Computed values

Task: estimate the rev-vdW-DF2 result for the reaction Ru(C2H5)Cp(CO)2* → Ru(C2H4)Cp(CO)2* + H* on Ru(0001) precovered with 3.8 NH per nm² (periodic surface cell of 1.59 square nanometres) (remark: this method missed its lab check on clean surfaces' barriers).
Answer: activation energy (Ea) relative to the adsorbed reactant state 0.92 eV, transition-state energy referenced to the vapour-phase reactant -1.42 eV and difference in gas-referenced transition-state energy between the covered and clean surfaces (covered − clean) 0.69 eV

Task: estimate the transition-state theory on optB88-vdW//r2SCAN+rVV10 result for the reaction C2H5S2* → C2H4S + S* + H* at a full inhibitor layer of 1,2-ethanedithiol (bound by ethanedithiol + NH2* → C2H5S2* + NH3; 3.4 per nm²) on amorphous Si₃N₄, surface groups: 4.3 NH₂/nm² + 4.3 NH/nm² (1.16 nm² periodic slab model) (remark: r2SCAN+rVV10 missed its lab check on layers' densities and losses; its edge-sharing tetrahedra may be unusually reactive; one patch of a glass that a learned potential made; other bonds change too; the reference surface relaxed to a lower form; the slab has a lower form).
Answer: log10 of the net rate per site in s⁻¹ at 150 °C, for this reaction in the absence of competing ones -12.3, log10 of the net rate per site in s⁻¹ at 250 °C, for this reaction in the absence of competing ones -7.6, log10 of the net rate per site in s⁻¹ at 350 °C, for this reaction in the absence of competing ones -4.4 and log10 of the net rate per site in s⁻¹ at 450 °C, for this reaction in the absence of competing ones -2.1

Task: estimate the r2SCAN+rVV10//PBE0-D3(BJ) result for the gas-phase reaction Al(N(CH3)2)(C2H5)2 → AlH(C2H5)2 + CH3NCH2 (remark: not checked against measurements).
Answer: ΔHr(T = 298 K) 193.0 kJ/mol

Task: estimate the ωB97M-V/SMD//B3LYP-D4 result for the aqueous oxidation of the Si-Si bond of Si(OH)2-Si on an edge of a ten-atom cage cut from silicon and capped with H, as on a (100) face (a cluster model of silicon) by H2O2 (3 further explicit waters, etchant at 1 mol/L, multistep oxidation) (remark: this method missed its lab check).
Answer: Gibbs free energy of association of the separated reactants into the reactant complex at 25 °C 21.5 kJ/mol, Gibbs free energy change for forming the intermediate adduct from the separated reactants at 25 °C 70.8 kJ/mol, free energy of the second transition state (formation of the Si-O bond, cleavage of the Si-Si and O-O bonds and 2 hydrogen transfers) with respect to the isolated reactants at 25 °C 82.2 kJ/mol and Gibbs energy ΔG of the post-reactive complex relative to the reactants at infinite separation (25 °C) -500.9 kJ/mol